Calculated properties

[r²SCAN on r²SCAN+rVV10 geometries] bare W(110), N atom (in C2H6N; bonded to 2 C, and to 2 W of the surface) of the adsorbed product of the step Hf(NMe2)4 → Hf(NMe2)3* + NMe2*, coverage 0.88 per nm² (remark: the product may have lower forms): Bader charge of N (ground state) = -1.23 e, Bader charge of N (with the core hole, counting its charge) = -1.20 e, adsorbate's gain of Bader electrons with the core hole (which overstates the charge transfer) = 0.61
[ωB97M-V//ωB97X-D3(BJ)] the gas-phase dissociation AlCl3(PH3)⁻ → AlCl3⁻ + PH3 (remark: not checked against measurements): dissociation energy at 0 K = 0.15 eV
[r2SCAN meta-GGA] N vacancy with added O near the interface of Al2O3 on GaN(0001), 1.5 Å inside GaN from interface 1, Al2O3/GaN on the (0001) Ga face (remark: one site in one model; the defect moves or rebonds away from this site; includes a wider rearrangement of the stack; not checked against measurements): binding energy (positive if bound) relative to a free O atom (charge +1 before and after) = 7.09 eV, binding energy (positive if bound) relative to a free O atom (Fermi level at the VBM of GaN) = 5.35 eV, binding energy (positive if bound) relative to a free O atom (Fermi level at mid-gap of GaN) = 7.09 eV, binding energy (positive if bound) relative to a free O atom (Fermi level at the CBM of GaN) = 7.09 eV
[transition-state theory with Eckart tunneling on r²SCAN-D4//ωB97X-D3(BJ)] vapor-phase conversion of RhCl(PF3) into RhH(OH)Cl(PF3) via H2O oxidative addition (remark: the same calculation in ωB97M-V missed its lab check on rates; needs a change of spin, so may be far slower; may be far slower at low pressure): log10 of the rate constant in cm³ molecule⁻¹ s⁻¹ (100 °C, singlet path, high-pressure limit) = -11.5, log10 of the rate constant in cm³ molecule⁻¹ s⁻¹ (200 °C, singlet path, high-pressure limit) = -11.9, log10 of the rate constant in cm³ molecule⁻¹ s⁻¹ (300 °C, singlet path, high-pressure limit) = -12.2, log10 of the rate constant in cm³ molecule⁻¹ s⁻¹ (400 °C, singlet path, high-pressure limit) = -12.3
[r²SCAN+rVV10] bare Mo(110) slab, reaction [O]* + Ru(tmm)(CO)3 → [O]Ru(tmm)(CO)2* + CO (Ru(tmm)(CO)3 = tricarbonyl(trimethylenemethane)ruthenium) at a full inhibitor layer of acetic acid (bound by AcOH → C2H3O* + O* + ½ H2; 3.9 per nm²), 1.54 nm² of surface per supercell (remark: not checked against measurements): reaction energy (from the separated reactants to the adsorbed products) = -0.05 eV
[ωB97M-V//ωB97X-D3(BJ)] the gas-phase dissociation SnH(OH)3⁻ → Sn(OH)3 + H⁻ (remark: not checked against measurements): dissociation energy at 0 K = 2.87 eV
[r²SCAN+rVV10] bare Ru(0001) slab, reaction HfCp(NMe2)3 → Hf(C5H5)(NMe2)2* + NMe2* (HfCp(NMe2)3 = (cyclopentadienyl)tris(dimethylamido)hafnium) at a full inhibitor layer of 3-hexyne (bound by hexyne → C6H9* + ½ H2; 3.2 per nm²), less one molecule per cell,, 1.57 nm² of surface per supercell: reacting Hf-N distance at the transition state = 3.21 Å, reacting N-Ru distance at the transition state = 2.17 Å
[LAK on r²SCAN geometries] amorphous mixed oxide of indium, gallium and zinc in the atomic proportions 10:1:1, O atom (bonded to 4 In; 1.81 Å from the defect) at an O vacancy holding one H (charge +1; as H on metal; the missing O was bonded to 4 In; nearest metals In at 2.1 Å, In at 2.2 Å, In at 2.3 Å, In at 2.6 Å and In at 3.5 Å) (remark: such values missed their lab check; a learned potential made the glass; the sign means little, as η is near 1): quadrupole coupling C_Q of ¹⁷O = -2.29 MHz
[transition-state theory on ωB97M(2)//PBE0-D3(BJ)] gas-phase reaction Mg(OMe)2 + NH3 → Mg(NH2)(OMe) + MeOH (remark: not checked against measurements; the saddle lies below the separated products; the reactants first form a complex; the barrier from the reactants' complex may be much higher): log10 of the rate per molecule in s⁻¹ under 100 Pa of the co-reactant (200 °C) = 1.7, log10 of the rate per molecule in s⁻¹ under 100 Pa of the co-reactant (300 °C) = 2.8, log10 of the rate per molecule in s⁻¹ under 100 Pa of the co-reactant (400 °C) = 3.6
[ωB97M-V//ωB97X-D3(BJ)] the gas-phase dissociative electron attachment e⁻ + SiH3(NHtBu) → SiH2(NHtBu)⁻ + H (remark: not checked against measurements): thermochemical threshold energy at 0 K = 2.68 eV
[r²SCAN-D4//ωB97X-D3(BJ)] gas-phase dissociative electron attachment e⁻ + c-C4F8O → C4F7O (SMILES F[C]1OC(F)(F)C(F)(F)C1(F)F) + F⁻, parent molecule: octafluorotetrahydrofuran (remark: not checked against measurements): thermochemical threshold energy at 0 K = 1.76 eV
[DD-RSH-CAM] tetragonal rutile tin dioxide, Na interstitial: distance from the Na atom to its nearest neighbour, O (charge +1) = 1.99 Å
[RPBE//rev-vdW-DF2] Pt2Si (diplatinum silicide) in I4/mmm, (213)-oriented surface, outer planes as cut: Pt/Si/Pt/Pt at depths of 0.0/0.3/0.7/1.3 Å, axes: 4.0 × 4.0 × 6.0 Å (remark: not checked against measurements): surface energy = 1.18 J/m²
[harmonic transition-state theory on optB88-vdW//rev-vdW-DF2] bond scission of adsorbed CHNH2 that gives NH2* and CH* on Si-terminated MoSi2(112) with the tetragonal crystal structure (remark: the same calculation in rev-vdW-DF2 missed its lab check on barriers; the surface itself rearranges): log10 of the forward rate constant in s⁻¹ (200 °C) = 7.1, log10 of the forward rate constant in s⁻¹ (300 °C) = 8.1, log10 of the forward rate constant in s⁻¹ (400 °C) = 8.8, log10 of the backward rate constant in s⁻¹ (300 °C, per site at unit coverages) = -5.8
[r²SCAN + a Boltzmann size-effect model] Ag5Ba in P6/mmm, (0001) single crystal, transport along [11-20], fully diffuse surface scattering (p = 0) (remark: not checked against measurements; its bulk resistivity comes from a calculation that missed its lab check): thin-film resistivity at 295 K (5 nm thick) = 61.2 μΩ cm, thin-film resistivity at 295 K (10 nm thick) = 50.1 μΩ cm, thin-film resistivity at 295 K (20 nm thick) = 43.9 μΩ cm
[r²SCAN on r²SCAN+rVV10 geometries] α-cristobalite SiO2(101) with 4.9 single silanols per nm², N atom (in C6H18HfN3; bonded to 2 C and Hf; one of 2 alike) of the adsorbed product of the step O-Hf(NEtMe)3* + NH3 → O-Hf(NH2)(NEtMe)2* + HNEtMe (earlier: Hf(NEtMe)4 binds at O-H and loses NEtMe as HNEtMe), coverage 0.61 per nm² (remark: the product may have lower forms): Bader charge of N (ground state) = -1.29 e, Bader charge of N (with the core hole, counting its charge) = -1.20 e, adsorbate's gain of Bader electrons with the core hole (which overstates the charge transfer) = 0.12, range of the initial-state N 1s shifts over the like atoms (highest less lowest) = 0.08 eV
[r²SCAN+rVV10] bilayer of WSSe (S-W-Se from the bottom) on MoSSe (S-Mo-Se from the bottom) with its upper layer shifted 7/12 of the cell's long diagonal from AbA AbA stacking, sites lettered from the bottom, anions in capitals, strained to a common lattice, AbA BcB is at 1/3 (remark: not checked against measurements): energy relative to AbA BcB stacking = 11.73 meV per unit cell, interlayer spacing between the facing atomic planes = 3.273 Å, electrostatic potential step (vacuum above minus below) = 1446.4 mV
[r²SCAN+rVV10] Ir/o-Hf0.5Zr0.5O2/Ir stack in short circuit ((001)-oriented Pca2_1 film, (111)-oriented metal), 8-cation-layer film, cation-ordered, fcc Ir electrodes strained to the film's lattice, monodomain, sharp interfaces, polarization referenced to the cubic fluorite phase (remark: this method missed its lab check; the electrode is strained by up to 6.7%; includes any change in the interface's bonding): change in the electron barrier on polarization switching (pointing away from the electrode minus toward it) = -0.11 eV, change in the electron barrier on polarization switching (pointing away from the electrode minus toward it, scaled to a thick film) = -0.10 eV, effective screening length = -0.008 Å
[DFT (PBEsol)] PtScSi in Pnma, r²SCAN meta-GGA geometry, axes labelled c, a, b from longest to shortest: product ρλ of resistivity and mean free path (constant mean free path, along a) = 22.7 ×10⁻¹⁶ Ω m², product ρλ of resistivity and mean free path (constant mean free path, along b) = 10.3 ×10⁻¹⁶ Ω m², product ρλ of resistivity and mean free path (constant mean free path, along c) = 29.5 ×10⁻¹⁶ Ω m², product ρλ of resistivity and mean free path (constant mean free path, from the conductivity's mean over directions) = 17.2 ×10⁻¹⁶ Ω m²
[ωB97X-D3(BJ)] gaseous Hf(NH2)2(NMe2)2⁺, doublet, cation of: diamidobis(dimethylamido)hafnium: shortest Hf-N distance (center to ligand) = 1.997 Å, longest Hf-N distance (center to ligand) = 2.233 Å, smallest N-Hf-N angle = 96 degrees, largest N-Hf-N angle = 116 degrees
[LAK] NiAs-type IrSb, r²SCAN geometry (remark: the lattice has imaginary phonons at 295 K in one or more functionals): product ρλ of resistivity and mean free path (constant mean free path, along a) = 10.1 ×10⁻¹⁶ Ω m², product ρλ of resistivity and mean free path (constant mean free path, along c) = 10.0 ×10⁻¹⁶ Ω m², product ρλ of resistivity and mean free path (constant mean free path, from the conductivity's mean over directions) = 10.1 ×10⁻¹⁶ Ω m²
[r²SCAN ΔSCF] 4H-silicon carbide, N interstitial, 4H polytype, charge -1, atom: C with 1 N at 1.43 Å and 3 Si at 1.84 Å, 1.4 Å from the defect (remark: such values missed their lab check): core-level C 1s binding-energy shift (relative to the same site in the perfect crystal) = -0.27 eV, core-level C 1s binding-energy shift (relative to the mean over C's sites in the perfect crystal) = -0.24 eV, initial-state part of the C 1s shift (relative to the same site in the perfect crystal) = -0.39 eV, final-state (screening) part of the C 1s shift (relative to the same site in the perfect crystal) = 0.12 eV
[r²SCAN on HSE06 geometries] alpha-alumina, H interstitial neighboring substitutional Ge on the Al site, charge -1, spin 1/2, about C3 symmetry, nucleus: Al with 6 O at 1.80 to 1.99 Å, 3.83 Å from the atom with the most spin, mean of 3 alike: quadrupole coupling eQVzz/h of ²⁷Al = -4.53 MHz, net spin on the atom (in its Voronoi cell) = 0.002 electrons
[B3LYP-D4/C-PCM with no outer waters] [Ga(C2H3N3)(OH)(H2O)4]²⁺ complex in water, octahedral, singlet, ligand bound by 1 ring N, protonated at ring N; ligand, in any protonation state: 1,2,4-triazole: O-H bond length of the most positive H = 0.973 Å, zero-point energy = 463.5 kJ/mol, coordination number of Ga = 6
[DFT-LDA] tellurium-doped HfO2, orthorhombic, space group Pbcn (No. 60), 6.25% cation-site doping, σ = 0, single SQS configuration, Hf30Te2O64 (remark: not checked against measurements): energy relative to the polar Pca21 phase = 124.5 meV per formula unit
[HSE06 hybrid DFT] diamond cubic Si in Fd-3m, Ga on Si's site (remark: may be too deep; not checked against measurements): transition level above valence band (0/-1) = 0.20 eV, transition level below conduction band (0/-1) = 0.94 eV [experimental value: Si (Fd-3m): defect level above the valence band = 72 meV (for Ga, shallow acceptor), defect level above the valence band = 0.073 eV (for Ga, acceptor, optical ionization)]
[LAK on r²SCAN geometries] low-density non-crystalline InGaZnO4 (mass density 5.53 g/cm³), Ga atom (bonded to 4 O; 3.61 Å from the defect) at interstitial H (charge -1; as a hydroxyl; nearest metals Zn at 2.4 Å, Zn at 2.5 Å, Zn at 2.6 Å, In at 3.3 Å and Ga at 3.4 Å) (remark: such values missed their lab check; a learned potential made the glass; it may ionize in a larger cell; metals trap two of the electrons, and in HSE06 such forms are almost never as stable as charge +1; includes a lasting rearrangement of the glass): quadrupole coupling C_Q of ⁷¹Ga = -9.4 MHz
[r²SCAN+rVV10] cation-deficient rocksalt GaN with 12.5% Ge and 4.17% compensating vacancies on the cation sublattice, σ = 0, single SQS configuration, Ga40Ge6N48: mean Bader charge of Ga = 1.76 e, mean Bader charge of Ge = 2.13 e, mean Bader charge of N = -1.73 e
[r²SCAN ΔSCF on r²SCAN+rVV10 geometries] bare Cu(111), surface Cu atom (bonded to 9 Cu, and to Si of the adsorbate; level with the adsorbate-free surface's top heavy atom; one of 3 alike) beside reacted SiI4 (split into ISi (on Cu) and 3 × I (on Cu)), coverage 1.14 per nm² (remark: its lab check passed, but had no case like this; other products may be lower): core-level Cu 2p3/2 binding energy (from the Fermi level, calibrated to one measured line) = 933.08 eV, core-level Cu 2p3/2 binding-energy shift (relative to the substrate's own line) = 0.28 eV, initial-state part of the Cu 2p3/2 shift (relative to the substrate's own line) = 0.36 eV, final-state (screening) part of the Cu 2p3/2 shift (relative to the substrate's own line) = -0.08 eV
[HSE06 on r²SCAN geometries] amorphous mixed oxide of indium, gallium and zinc in the atomic proportions 1:2:1, O atom (bonded to 1 In and 2 Ga; 3.70 Å from the defect) at an O vacancy holding one H (charge +1; as H on metal; the missing O was bonded to 3 Ga; nearest metals Ga at 1.7 Å, Ga at 2.7 Å, Zn at 3.2 Å, Ga at 3.3 Å and Zn at 3.5 Å) (remark: such values missed their lab check; a learned potential made the glass): quadrupole coupling C_Q of ¹⁷O = 5.88 MHz
[r²SCAN+rVV10] Si2N2O in the amorphous state, reaction Si-O + H2O → Si-OH + H-O of one molecule with one Si-O bond, one 1.67 Å bond chosen for a low-energy final state, first coordination shell 2 O + 2 N around the attacked Si and 2 Si around the leaving O, whose bond angle is 89° (remark: this method missed its lab check on reaction energies; a learned potential made the glass; other bonds change too): reaction energy (from the free gas and the empty glass, negative if favourable) = -0.92 eV
[r2SCAN meta-GGA] amorphous mixed oxide of indium, gallium and zinc in the atomic proportions 3:1:2, In atom (neighbours O at 2.14, 2.16, 2.17, 2.26 and 2.29 Å; H at 1.88 Å; nearest metal Zn at 3.18 Å; 1.88 Å from the defect) at an O vacancy holding two H (charge 0; as two H on metals; the missing O was bonded to 2 In and 1 Ga; nearest metals Ga at 1.8 Å, In at 2.1 Å, In at 2.4 Å, Ga at 3.4 Å and Zn at 3.5 Å) (remark: such values missed their lab check, which had only other elements; a learned potential made the glass): quadrupole coupling C_Q of ¹¹⁵In = 163 MHz, field-gradient asymmetry η = 0.64